DFT results

Within DFT (LDA), CdCs2Se2O6 [R-3m] (+1.5% (10-10) biaxial strain, out-of-plane dimension fixed) is found to have a calculated smallest direct gap of 3.918 eV.